First-principles data

Within DFT (LDA), the tetragonal (P42/nmc) phase of Hf0.5Zr0.5O2 doped with Pr on 6.25% of cation sites, with 1.56% of the O sites vacant for charge compensation (stress-free, one quasi-random Hf15Zr15Pr2O63 cell) (remark: the same calculation in r2SCAN+rVV10 missed its lab check; the tetragonal cell is distorted, and is tetragonal only on average) is found to have a direction-averaged clamped-strain static permittivity of 42.7, a lowest principal static dielectric constant at constant strain of 23.5, an ε_2^S (static, ε_1^S ≤ ε_2^S ≤ ε_3^S, principal values) of 45.2 and a largest principal static dielectric constant at fixed strain of 59.4.